{"formula": "FePt2Ni", "sg": "I4/mmm", "xc": "PET-OMat-S (machine-learned potential)", "heat of formation [eV per atom]": -0.22}
{"formula": "WMn4Al", "sg": "F-43m", "xc": "MACE-MPA-0 (machine-learned potential)", "heat of formation [eV per atom]": -0.18}
{"formula": "TiNiCu2", "sg": "P4/nmm", "xc": "LDA", "remark": "doubtful: it includes the strain energy of another functional's geometry", "heat of formation [eV per atom]": -0.19}
{"formula": "Rb2ZnS2", "sg": "Ibam", "xc": "HSE", "remark": "doubtful: it includes the strain energy of another functional's geometry", "heat of formation [eV per atom]": -1.15}
{"formula": "SrNiSeO6", "sg": "P312", "xc": "r²SCAN", "heat of formation [eV per atom]": -1.48}
{"formula": "Li4TiS4", "sg": "I-42m", "xc": "r²SCAN", "heat of formation [eV per atom]": -1.52}
{"formula": "CaMgPb2P4", "sg": "I-4", "xc": "WC", "remark": "doubtful: it includes the strain energy of another functional's geometry", "heat of formation [eV per atom]": -0.15}
{"formula": "Hf2Ir", "sg": "I4/mcm", "xc": "r2SCAN+rVV10", "remark": "doubtful: it includes the strain energy of another functional's geometry", "heat of formation [eV per atom]": -0.78}